First-principles data

crystal & space group & system & theory & remark & result \\
\hline
gas-phase ion-pair dissociation e⁻ + MoOS → MoS⁺ + O⁻ + e⁻ & - & - & PBE0-D3(BJ)//ωB97X-D3(BJ) & not checked against measurements & thermochemical threshold energy at 0 K 12.12 eV \\
bare Mo(110) & - & Mo(C6H6)2 adsorbed, 1.12 nm² cell, gas at 10 Pa & transition-state theory on optB88-vdW//r²SCAN+rVV10 & not checked against measurements; a structure isn't fully relaxed; crowded by its periodic images; the adsorbed molecule has a nearly broken bond & log10 of the equilibrium fractional coverage by the intact molecule, ignoring reactions (250 °C) 0.0 \\
porous carbon-doped oxide (SiCOH) with a methyl-to-silicon ratio of 2:3 (Si$_{27}$C$_{18}$O$_{45}$H$_{54}$ supercell) & - & one He atom, lowest-energy site in one cell, centered 2.74 Å from the nearest atom of the pristine glass, shortest contact He–H 2.78 Å & PBE0-D3(BJ) on r²SCAN+rVV10 geometries & not checked against measurements; the glass is a bond-switching model & solution energy (from the free gas, negative if bound) -0.04 eV \\
CH$_3$O* on Al/Sc-terminated Al$_3$Sc(111) & - & periodic surface cell of 1.16 square nanometres & rev-vdW-DF2 & not checked against measurements & mean formation energy per adsorbate (0.9 per nm², against CH4(g), H2O(g) and H2(g)) -0.58 eV; mean formation energy per adsorbate (3.4 per nm², against CH4(g), H2O(g) and H2(g)) -0.49 eV; mean formation energy per adsorbate (5.2 per nm², against CH4(g), H2O(g) and H2(g)) -0.43 eV; mean formation energy per adsorbate (6.9 per nm², against CH4(g), H2O(g) and H2(g)) -0.34 eV; mean formation energy per adsorbate (8.6 per nm², against CH4(g), H2O(g) and H2(g)) -0.24 eV; mean formation energy per adsorbate (10.3 per nm², against CH4(g), H2O(g) and H2(g)) -0.10 eV \\
bixbyite In$_2$O$_3$ & Ia-3 & H–O defect pair (H$_{\mathrm{i}}$–O$_{\mathrm{i}}$), charge state -1, C3 symmetry & RPBE at r²SCAN's lattice & - & distance H···O (to the nearest acceptor that the defect's H faces) 2.332 Å; bond length O-H (at the defect) 0.972 Å \\
single Mn atom on freestanding 1H-phase MoTe$_2$ monolayer with two Te vacancies on opposite faces at nearest sites & - & - & HSE06+rVV10 on r²SCAN+rVV10 geometries & not checked against measurements; a trap on the path costs more to leave; assumes that the spin changes freely; leaving the opening costs more & barrier to pass through the sheet from where it lands 0.88 eV \\
Al$_2$O$_3$ & - & knocked-on oxygen atom, corundum structure, PKA coordinated by 4 Al, 190-atom supercell at 0 K, recoil direction [0.96 -1 0.04 0.74], 29° from the direction to a bonded neighbor, impact parameter 0.8 Å with the O atom 2.6 Å ahead, single trajectory, PKA energy 46.9 eV & PBEsol on r²SCAN geometries & not checked against measurements & energy stored in the relaxed damage 10.60 eV \\
clean tungsten (110) surface & - & reaction HfCp2Cl2 → Hf(C5H5)2Cl* + Cl* (HfCp2Cl2 = dichlorobis(cyclopentadienyl)hafnium), 1.13 nm² surface unit cell, gas-phase pressure of 10 Pa & transition-state theory on rev-vdW-DF2//r²SCAN+rVV10 & this method missed its lab check on sticking probabilities; an upper limit; no saddle was found & log10 of the reaction probability per collision (250 °C) 0.0 \\
TiN(111) with 1 ML NH on the next N sites and adsorbed O$_2$ & - & coverage 1.08 × 10¹⁴ cm⁻², molecular state & rev-vdW-DF2 & not checked against measurements; an idealized termination; a bond of the surface opens & adsorption energy (negative if bound) -1.66 eV \\
gaseous BCl3(NMe3) & - & name: trichloro(trimethylamine)boron & ωB97X-D3(BJ) & - & Hirshfeld charge on the B atom 0.08 e; Hirshfeld charge on each Cl atom -0.16 e; Hirshfeld charge on the trimethylamine ligand 0.39 e \\
GeSi$_3$ & P-4m2 & Rh substituting for Ge (Rh$_{\mathrm{Ge}}$), alloy with an ordered atomic arrangement & r²SCAN with HSE06 band edges & this method missed its lab check & highest stable charge 1 e; lowest stable charge -1 e \\
the gas-phase reaction SiF3(acac) → SiF2(acac) + F & - & acac: acetylacetonato & a collision-limit estimate on PBE0-D3(BJ) & not checked against measurements & log10 of an upper bound on the high-pressure rate constant in s⁻¹ (200 °C) -35.1; log10 of an upper bound on the high-pressure rate constant in s⁻¹ (300 °C) -25.9; log10 of an upper bound on the high-pressure rate constant in s⁻¹ (400 °C) -19.5 \\
Si & Fd-3m & Cu in an interstitial site at the intrinsic (111) stacking fault, +1 charge state, referenced to its preferred site in the bulk & r²SCAN (VASP) & not checked against measurements & site energy (4.8 Å from the fault's middle, beside 6 Si) 0.057 eV; site energy (10.7 Å from the fault's middle, beside 4 Si) 0.001 eV; site energy (11.0 Å from the fault's middle, beside 6 Si) 0.073 eV \\
bare Si-Co-Si-terminated CoSi$_2$(111) surface & - & reaction MoO2Cl2 → MoOCl2* + O*, 1.10 nm² periodic slab model & rev-vdW-DF2//r²SCAN+rVV10 & r2SCAN+rVV10 missed its lab check on barriers; a higher saddle may lie on the way; other bonds change too & transition-state energy (relative to the separated reactants) -1.98 eV \\
amorphous InGaZnO4 & - & O atom (bonded to 1 In and 2 Ga at 1.83 to 2.12 Å), defect-free, quenched sample 3 & r²SCAN with semicore states & such values missed their lab check; a learned potential made the glass & quadrupole coupling C_Q of ¹⁷O 5.85 MHz \\
gas-phase reaction GaCl2(OH) → GaCl(OH) + Cl & - & - & a collision-limit estimate on CCSD(T)//PBE0-D3(BJ) & not checked against measurements & log10 of an upper bound on the high-pressure rate constant in s⁻¹ (200 °C) -28.4; log10 of an upper bound on the high-pressure rate constant in s⁻¹ (300 °C) -20.5; log10 of an upper bound on the high-pressure rate constant in s⁻¹ (400 °C) -15.0 \\
gas-phase reaction CH3NHCH2CH2N(CH3)CH3 → CH3NHCH2CH2NCH3 + CH3 & - & - & a collision-limit estimate on ωB97M-V//PBE0-D3(BJ) with Lindemann falloff & not checked against measurements & log10 of an upper bound on the rate constant in s⁻¹ (300 °C, in 100 Pa of N2) -9.2 \\
amorphous In-Ga-Zn oxide (In:Ga:Zn = 1:4:1) & - & O atom (bonded to 1 In and 2 Ga; 3.64 Å from the defect) at interstitial H (charge +1; as a hydroxyl; nearest metals Ga at 2.4 Å, Ga at 2.6 Å, In at 2.6 Å, Ga at 2.8 Å and Ga at 2.9 Å) & r2SCAN & not checked against measurements; a learned potential made the glass; includes a lasting rearrangement of the glass; without the cell's charged background, about 0.2 eV higher per unit of positive charge; with the core hole its sign may differ & initial-state O 1s binding-energy shift (relative to its element's mean in the defect-free film) -0.07 eV; initial-state O 1s binding-energy shift (relative to the same atom without the defect) -0.23 eV \\
reaction Ru(cod)(CO)2* → Ru(cod)(CO)* + CO* on Ru(0001) & - & cod: 1,5-cyclooctadiene & harmonic transition-state theory on RPBE//rev-vdW-DF2 & - & log10 of the forward rate constant in s⁻¹ (200 °C) 11.7; log10 of the forward rate constant in s⁻¹ (300 °C) 12.2; log10 of the forward rate constant in s⁻¹ (400 °C) 12.5; log10 of the backward rate constant in s⁻¹ (300 °C, per site at unit coverages) 6.5 \\
fully strained (unrelaxed in-plane) epitaxial W layer on Al(100) & - & - & r²SCAN+rVV10 & this method missed its lab check on wetting & energy per atom to add monolayer 1 from the unstrained bulk metal (negative if it wets) 1.59 eV; energy per atom to add monolayer 2 from the unstrained bulk metal 0.62 eV; energy per atom to add monolayer 3 from the unstrained bulk metal 0.55 eV; change in surface energy from the first monolayer, against the bulk metal 3.19 J/m²; binding energy per atom of the first monolayer against free atoms (positive if bound) 6.77 eV; energy per atom to bury the first monolayer under the substrate's top layer -1.05 eV \\
6-atom Mo cluster supported on α-cristobalite SiO$_2$(101) with a single-silanol density of 4.9 nm⁻² & - & - & r²SCAN+rVV10 & this method missed its lab check; reactions weren't searched for, so a lower one may exist & energy of a form that breaks surface bonds, relative to the lowest intact form -2.19 eV \\
gaseous B(tBu)Cl2 & - & name: (tert-butyl)dichloroborane & ωB97M-V//ωB97X-D3(BJ) & - & B 2p share of the extra electron's orbital in the relaxed anion 53 %; Cl 3p share of the extra electron's orbital in the relaxed anion 17 %; B 2s share of the extra electron's orbital in the relaxed anion 12 %; share of the extra electron's orbital in the relaxed anion that lies outside the free atoms' occupied shells 11 %; root-mean-square radius of the extra electron's orbital in the relaxed anion 1.9 Å \\
gas-phase dissociative electron attachment e⁻ + Si(allyl)F3 → Si(allyl)F2⁻ (rearranged) + F & - & - & B2GP-PLYP-D3(BJ)//ωB97X-D3(BJ) & not checked against measurements & thermochemical threshold energy at 0 K 5.18 eV \\
β-Si$_3$N$_4$ & - & Fe substituting for Si (Fe$_{\mathrm{Si}}$), charge +1, spin 5/2, about Cs symmetry, nucleus: Si with 4 N at 1.72 to 1.74 Å, 3.1 Å from the atom with the most spin, mean of 2 alike & HSE06 & a state with opposed spins is lower; not HSE06's ground state; the isotropic part lacks core polarization & isotropic ²⁹Si hyperfine coupling a -4.75 MHz; axial ²⁹Si hyperfine coupling b (A∥ = a + 2b) -0.54 MHz \\
amorphous MoO3 with 4.1 OH per nm² (a model of molybdenum's native oxide) & - & tris(acetylacetonato)ruthenium adsorbed, 1.46 nm² cell & r²SCAN+rVV10 & an electron probably moves on adsorption; one patch of a glass that a learned potential made; the adsorbed molecule is an ion & change in the cell's dipole moment on adsorption (positive if its positive end points outward) 1.65 e Å; zero-point correction to the adsorption energy 0.03 eV; harmonic entropy of adsorption (250 °C, 1 bar) -229 J/(mol K) \\
2H-AlN & - & antisite N on the Al sublattice (N$_{\mathrm{Al}}$), charge -1, spin 1/2, about Cs symmetry, nucleus: Al with 4 N at 1.87 to 1.95 Å, 2.33 Å from the atom with the most spin, mean of 2 alike & HSE06 & - & quadrupole coupling eQVzz/h of ²⁷Al 5.06 MHz; field-gradient asymmetry η 0.57; net spin on the atom (in its Voronoi cell) 0.016 electrons; net s spin on the atom (in its PAW sphere) 0.001 electrons; net p spin on the atom (in its PAW sphere) 0.002 electrons; net d spin on the atom (in its PAW sphere) 0.005 electrons \\
one cobalt atom on an unsupported, defect-free monolayer of 1T-HfS$_2$ & - & - & r²SCAN+rVV10 & not checked against measurements & barrier to pass through the sheet from where it lands 2.42 eV \\
monoclinic Ga2O3 & - & Tc substitutional on Ga, in its lowest form at each charge & r2SCAN & the supercell may bias an open shell's anisotropy; not checked against measurements & lowest principal value of the elastic dipole (positive if it expands the crystal) (charge +1, Fermi level at the valence band top) 3.0 eV; middle principal value of the elastic dipole (positive if it expands the crystal) (charge +1, Fermi level at the valence band top) 5.0 eV; highest principal value of the elastic dipole (positive if it expands the crystal) (charge +1, Fermi level at the valence band top) 5.4 eV \\
HfZrO$_4$ & Pc & Al–C defect pair (Al$_{\mathrm{Zr}}$–C$_{\mathrm{O}}$), alloy with ordered site occupancies, energetically preferred defect structure taken separately for each charge & r2SCAN & the pair may not be bound; its two charges lie on unlike sites or axes; not checked against measurements & transition level above valence band (0/-3) 2.82 eV; pressure coefficient of the transition level's height above the valence band (0/-3) 7 meV/GPa; pressure coefficient of the transition level's depth below the conduction band (0/-3) 6 meV/GPa \\
reaction CF3C(O)2CHC(CF3)O* → hfac* + O* on Rh(111) & - & hfac: hexafluoroacetylacetonate & r²SCAN+rVV10//rev-vdW-DF2 & the same calculation in rev-vdW-DF2 missed its lab check; the slab's lower magnetic state isn't used & activation barrier from the adsorbed reactant 0.31 eV \\
HfO$_2$ glass & - & reaction Hf-O + HF → Hf-F + H-O of one molecule with one Hf-O bond, at one 2.25 Å bond picked as typical, with the attacked Hf bonded to 7 O, and the leaving O to 4 Hf at angles of 94°, 102° and 125° to the bond, before the molecule comes & r²SCAN+rVV10 & a learned potential made the glass & Bader charge of the attacked Hf 2.64 e; Bader charge of the leaving O -1.36 e \\
wurtzite AlN with 16.7% Ca and 16.7% Sn on the cation sublattice & - & cell and ions relaxed to zero stress, single Al$_{32}$Ca$_8$Sn$_8$N$_{48}$ SQS cell & r²SCAN+rVV10 & this method missed its lab check & optical permittivity perpendicular to c 4.95; optical permittivity along c 5.12 \\